DFT results

SnTiTe₄ (P2/m, no. 10) was studied in PBE+D3(BJ), where its V/N equals 28.6 A^3/atom.
Within PET-OMAD-S (machine-learned potential), Sn₂AuCu₅ (Amm2, no. 38) (+0.5% isotropic strain within the (010) plane) is found to have a V/N of 14.8 A^3/atom.
MoV₃O₆ (R3, no. 146) (+2.4% [0001] uniaxial strain, lateral dimensions fixed) was studied in PBE (remark: doubtful), where its DOS within ~0.2 eV of EF equals 0.373 states/eV per atom, its DOS spin polarization near EF equals 65.64 %, its largest local magnetic moment (spin contribution) equals 1.320 μB, its E_strain equals 6.194 meV atom⁻¹ and its axial stress under uniaxial loading (tensile positive) equals 8.692 GPa.
SnPbO₃ (P4mm, no. 99) was studied in LDA, where its lowest Γ-point phonon frequency excluding acoustic modes (imaginary reported as negative) equals -63.57 cm⁻¹, its ε∞ (isotropic average) equals 5.844, its mean long-wavelength refractive index equals 2.417 and its birefringence n∥ − n⊥ relative to the optic axis equals -0.083.
Within PBEsol, ordered Cd₀.₅Hg₀.₅O (P4/mmm, no. 123) (+2.25% [100] uniaxial strain, lateral dimensions fixed) is found to have a mean distance to the closest neighbouring atom of 2.386 angstrom, a shortest center-to-vertex distance in the Cd coordination polyhedron of 2.386 angstrom and a longest center-to-vertex distance in the Cd coordination polyhedron of 2.421 angstrom.
NiCoSi₄ (R3̄m, no. 166) (-0.8% strain applied along the [0001] axis) was studied in PBE, where its cell length a equals 3.811 angstrom, its lattice parameter c equals 37.11 angstrom, its D_calc equals 4.910 g cm⁻³, its mean distance to the closest neighbouring atom equals 2.296 angstrom, its shortest center-to-vertex distance in the Co coordination polyhedron equals 2.256 angstrom and its longest center-to-vertex distance in the Co coordination polyhedron equals 2.341 angstrom.
ReMo₃S₈ (Imm2, no. 44) was studied in GFN1-xTB (tight binding) (remark: doubtful: it relaxed to a cell whose proportions differ from the given one's by over 8%), where its V/N equals 17.7 A^3/atom.
Within PBEsol, Ta₅CB₄ (R3̄m, no. 166) (external pressure of 3 GPa) is found to have a DOS within ~0.2 eV of EF of 0.223 states/eV per atom.